Simulation summary

PBEsol run on SnAuAg (110) (F-43m), thickness t = 6.8 Å finished: surface energy = 0.82 J m⁻²
vdW-DF-C09 run on HfNb2Ga2 (P4/mbm), (100) surface, 17.5 Å film (remark: doubtful: it includes the strain energy of another functional's geometry) finished: surface energy = 2.88 J m⁻²